- SnGe<sub>2</sub>SeTe<sub>2</sub> (P3m1, trigonal), neutral vacancy on the selenium sublattice (VSe), 24-atom simulation cell: DFT-PBEsol average displacement of first-nearest-neighbor atoms away from the defect site -0.226 Å, maximum displacement of a host atom from its unrelaxed position 0.396 Å
- Cr2WMoN4 (P3m1): rev-vdW-DF2 density of states within about 0.4 eV of the Fermi energy 0.587 states/eV per atom